Ca2Y2BeN4 in I4/mmm; diffusion Monte Carlo on cohesion (with LDA's fixed nodes, against r2SCAN); correction by diffusion Monte Carlo to the cohesive energy: -0.12 eV per atom
Mg2MnBN3 in P4/mmm; r2SCAN meta-GGA; density: 3.47 g/cm³; cohesive energy: 4.69 eV/atom; states at Fermi level: 0.131 per eV per atom
LaSr2NaTe4 in P2/m, monoclinic; r2SCAN meta-GGA; energy of formation: -1.8 eV/atom
BiIn2Nd in P4/mmm, tetragonal; r2SCAN+rVV10; volume: 27 Å³/atom